| Crystal | Space group | Theory | Result | experiment |
|---|---|---|---|---|
| rock salt cadmium(II) oxide | - | rev-vdW-DF2 | Debye temperature from elastic constants 346.5 K | Debye temperature 255 K (NaCl structure, diffraction, neutral-atom scattering factors, X-ray Debye-Waller factors) |
| tetragonal Au$_4$Ga | I-42m, tetragonal | r2SCAN meta-GGA | mean density of states in a window of roughly ±0.2 eV centred on E$_F$ 0.362 states/eV per atom | - |